First-principles data

formula  system  functional  remark  result
(001) face of silicon (2×1 structure, rest of the surface covered with H)  band of the Ge-H stretch of GeH bonded to Ge and Si (one mode per cell) at the reacting site after the step GeH3* → GeH* + H2(g) (at the two atoms of one dimer (Ge-GeH3 and Ge-H)), supercell cross-section 2.4 nm²  r2SCAN+rVV10  the product may have lower forms  mean bond distance of the stretching bonds 1.603 Å; longitudinal interatomic force constant (Cartesian IFC) of the bond 11.6 eV/Å²
α-cristobalite SiO₂(101) with a single-silanol density of 4.9 nm⁻²  band of the antisymmetric Si-Cl stretch of Cl bonded to Si (2 modes per cell) at the reacting site after the step O-H* + Si(nPr)Cl3 → O-SiCl3* + C3H8, supercell cross-section 1.6 nm²  rev-vdW-DF2  the product may have lower forms  mean bond distance of the stretching bonds 2.039 Å